DFT results

formula  space group  functional  remark  formation energy [eV/atom]
Li2BaCaBi2  P-3m1, trigonal  r²SCAN  doubtful: it includes the strain energy of another functional's geometry  -0.99
Mg2Co3Ga  R-3m  HSE06  doubtful  -0.30